Computed values

According to a learned potential, which relaxed it where DFT didn't, H4 K1 Mn1 O4 in #2 has a MLIP-relaxed volume of 10.59 Å3/atom, a ΔEf (MLIP-only relaxation) of -1.477 eV atom⁻¹ and an E_hull (ML potential only, no DFT relaxation) of 27 meV atom⁻¹.

At the a learned potential, which relaxed it where DFT didn't level, Cr2 O7 Si2 in #162 shows a MLIP-relaxed volume of 11.79 Å3/atom, a ΔEf (MLIP-only relaxation) of -2.748 eV atom⁻¹ and an E_hull (ML potential only, no DFT relaxation) of 44 meV atom⁻¹.

At the the learned potential PET-MAD, at its own relaxed structure and not DFT's level, I2 Pd1 Te1 in #12 shows a MLIP-relaxed volume of 35.40 Å3/atom, a ΔEf (MLIP-only relaxation) of -0.271 eV atom⁻¹ and an E_hull (ML potential only, no DFT relaxation) of 48 meV atom⁻¹.

According to a learned potential, which relaxed it where DFT didn't, Co1 O6 Pb1 Se2 in #4 has a MLIP-relaxed volume of 13.64 Å3/atom, a ΔEf (MLIP-only relaxation) of -1.095 eV atom⁻¹ and an E_hull (ML potential only, no DFT relaxation) of 53 meV atom⁻¹.

At the a learned potential, which relaxed it where DFT didn't level, Lu3 Na3 O12 Te2 in #1 shows a MLIP-relaxed volume of 12.22 Å3/atom, a ΔEf (MLIP-only relaxation) of -2.529 eV atom⁻¹ and an E_hull (ML potential only, no DFT relaxation) of 7 meV atom⁻¹.

According to the learned potential PET-MAD, at its own relaxed structure and not DFT's, Na8 O7 Pd3 in #174 has a MLIP-relaxed volume of 13.15 Å3/atom, a ΔEf (MLIP-only relaxation) of -1.160 eV atom⁻¹ and an E_hull (ML potential only, no DFT relaxation) of 109 meV atom⁻¹.

According to a learned potential, which relaxed it where DFT didn't, As1 Fe1 O4 in #109 has a MLIP-relaxed volume of 9.61 Å3/atom, a ΔEf (MLIP-only relaxation) of -1.531 eV atom⁻¹ and an E_hull (ML potential only, no DFT relaxation) of 52 meV atom⁻¹.

According to the learned potential PET-MAD, at its own relaxed structure and not DFT's, Ag2 O2 Pd1 in #71 has a MLIP-relaxed volume of 13.69 Å3/atom, a ΔEf (MLIP-only relaxation) of -0.319 eV atom⁻¹ and an E_hull (ML potential only, no DFT relaxation) of 32 meV atom⁻¹.

At the the learned potential PET-OMATPES, at its own relaxed structure and not DFT's level, B2 Mo1 Ni2 Ti1 in #31 shows a MLIP-relaxed volume of 10.20 Å3/atom, a ΔEf (MLIP-only relaxation) of -0.591 eV atom⁻¹ and an E_hull (ML potential only, no DFT relaxation) of 45 meV atom⁻¹.

At the a learned potential, which relaxed it where DFT didn't level, KTlPb2S3 in P21/m shows a MLIP-relaxed volume of 29.35 Å3/atom, a ΔEf (MLIP-only relaxation) of -0.611 eV atom⁻¹ and an E_hull (ML potential only, no DFT relaxation) of 29 meV atom⁻¹.

According to a learned potential, which relaxed it where DFT didn't, Cd4 Li1 Mg1 Tb1 in #119 has a MLIP-relaxed volume of 21.13 Å3/atom, a ΔEf (MLIP-only relaxation) of -0.233 eV atom⁻¹ and an E_hull (ML potential only, no DFT relaxation) of 19 meV atom⁻¹.

According to a learned potential, which relaxed it where DFT didn't, Mn5 Na6 Te8 in #5 has a MLIP-relaxed volume of 32.93 Å3/atom, a ΔEf (MLIP-only relaxation) of -0.788 eV atom⁻¹ and an E_hull (ML potential only, no DFT relaxation) of 57 meV atom⁻¹.

At the a learned potential, which relaxed it where DFT didn't level, Co1 Lu1 Si2 in #63 shows a MLIP-relaxed volume of 14.80 Å3/atom, a ΔEf (MLIP-only relaxation) of -0.687 eV atom⁻¹ and an E_hull (ML potential only, no DFT relaxation) of 56 meV atom⁻¹.

At the the learned potential PET-OMATPES, at its own relaxed structure and not DFT's level, Na1 Ni1 O6 V2 in #71 shows a MLIP-relaxed volume of 9.57 Å3/atom, a ΔEf (MLIP-only relaxation) of -2.159 eV atom⁻¹ and an E_hull (ML potential only, no DFT relaxation) of 76 meV atom⁻¹.

At the a learned potential, which relaxed it where DFT didn't level, O12 Re2 Sr5 in #1 shows a MLIP-relaxed volume of 15.10 Å3/atom, a ΔEf (MLIP-only relaxation) of -2.574 eV atom⁻¹ and an E_hull (ML potential only, no DFT relaxation) of 15 meV atom⁻¹.

According to a learned potential, which relaxed it where DFT didn't, Al2 Cs1 O4 Tl1 in #1 has a MLIP-relaxed volume of 16.34 Å3/atom, a ΔEf (MLIP-only relaxation) of -2.640 eV atom⁻¹ and an E_hull (ML potential only, no DFT relaxation) of 18 meV atom⁻¹.

According to a learned potential, which relaxed it where DFT didn't, BaO3H6S in R3 has a MLIP-relaxed volume of 12.23 Å3/atom, a ΔEf (MLIP-only relaxation) of -1.281 eV atom⁻¹ and an E_hull (ML potential only, no DFT relaxation) of 80 meV atom⁻¹.

According to the learned potential PET-OMATPES, at its own relaxed structure and not DFT's, C2 Fe2 O7 in #2 has a MLIP-relaxed volume of 12.24 Å3/atom, a ΔEf (MLIP-only relaxation) of -1.349 eV atom⁻¹ and an E_hull (ML potential only, no DFT relaxation) of 35 meV atom⁻¹.

At the a learned potential, which relaxed it where DFT didn't level, Au2 Ba1 C6 Cd1 N6 in #1 shows a MLIP-relaxed volume of 19.64 Å3/atom, a ΔEf (MLIP-only relaxation) of 0.081 eV atom⁻¹ and an E_hull (ML potential only, no DFT relaxation) of 342 meV atom⁻¹.

According to a learned potential, which relaxed it where DFT didn't, I1 La1 Li1 N1 in #129 has a MLIP-relaxed volume of 24.36 Å3/atom, a ΔEf (MLIP-only relaxation) of -1.180 eV atom⁻¹ and an E_hull (ML potential only, no DFT relaxation) of 254 meV atom⁻¹.

At the a learned potential, which relaxed it where DFT didn't level, Co2 O6 Ru1 Sr1 in #5 shows a MLIP-relaxed volume of 12.43 Å3/atom, a ΔEf (MLIP-only relaxation) of -1.639 eV atom⁻¹ and an E_hull (ML potential only, no DFT relaxation) of 43 meV atom⁻¹.

At the the learned potential PET-MAD, at its own relaxed structure and not DFT's level, Ba2 O5 Ru1 in #123 shows a MLIP-relaxed volume of 16.63 Å3/atom, a ΔEf (MLIP-only relaxation) of -2.085 eV atom⁻¹ and an E_hull (ML potential only, no DFT relaxation) of 36 meV atom⁻¹.

According to a learned potential, which relaxed it where DFT didn't, Be4 Fe1 Re1 in #216 has a MLIP-relaxed volume of 9.19 Å3/atom, a ΔEf (MLIP-only relaxation) of -0.211 eV atom⁻¹ and an E_hull (ML potential only, no DFT relaxation) of 84 meV atom⁻¹.

According to a learned potential, which relaxed it where DFT didn't, Fe2 O5 V1 in #141 has a MLIP-relaxed volume of 12.16 Å3/atom, a ΔEf (MLIP-only relaxation) of -1.936 eV atom⁻¹ and an E_hull (ML potential only, no DFT relaxation) of 93 meV atom⁻¹.

According to a learned potential, which relaxed it where DFT didn't, Fe3 Ge4 Zr4 in #6 has a MLIP-relaxed volume of 16.71 Å3/atom, a ΔEf (MLIP-only relaxation) of -0.562 eV atom⁻¹ and an E_hull (ML potential only, no DFT relaxation) of 106 meV atom⁻¹.

At the a learned potential, which relaxed it where DFT didn't level, Bi2 Hg1 Mn2 in #139 shows a MLIP-relaxed volume of 39.86 Å3/atom, a ΔEf (MLIP-only relaxation) of 0.350 eV atom⁻¹ and an E_hull (ML potential only, no DFT relaxation) of 356 meV atom⁻¹.

At the the learned potential PET-MAD, at its own relaxed structure and not DFT's level, C2 Na1 O6 Y1 in #3 shows a MLIP-relaxed volume of 16.15 Å3/atom, a ΔEf (MLIP-only relaxation) of -2.229 eV atom⁻¹ and an E_hull (ML potential only, no DFT relaxation) of 57 meV atom⁻¹.

According to a learned potential, which relaxed it where DFT didn't, La2 O13 Si2 Ti3 in #1 has a MLIP-relaxed volume of 11.77 Å3/atom, a ΔEf (MLIP-only relaxation) of -3.390 eV atom⁻¹ and an E_hull (ML potential only, no DFT relaxation) of 75 meV atom⁻¹.

According to a learned potential, which relaxed it where DFT didn't, Au2 Ge1 La2 Zn1 in #26 has a MLIP-relaxed volume of 22.55 Å3/atom, a ΔEf (MLIP-only relaxation) of -0.767 eV atom⁻¹ and an E_hull (ML potential only, no DFT relaxation) of 20 meV atom⁻¹.

According to the learned potential PET-OMATPES, at its own relaxed structure and not DFT's, Mg2NiH7 in Fm-3m has a MLIP-relaxed volume of 6.66 Å3/atom, a ΔEf (MLIP-only relaxation) of 0.032 eV atom⁻¹ and an E_hull (ML potential only, no DFT relaxation) of 231 meV atom⁻¹.

At the a learned potential, which relaxed it where DFT didn't level, Ag5 Mn4 O10 in #1 shows a MLIP-relaxed volume of 11.48 Å3/atom, a ΔEf (MLIP-only relaxation) of -1.056 eV atom⁻¹ and an E_hull (ML potential only, no DFT relaxation) of 127 meV atom⁻¹.

At the a learned potential, which relaxed it where DFT didn't level, B1 Ti1 W1 in #132 shows a MLIP-relaxed volume of 12.17 Å3/atom, a ΔEf (MLIP-only relaxation) of -0.446 eV atom⁻¹ and an E_hull (ML potential only, no DFT relaxation) of 119 meV atom⁻¹.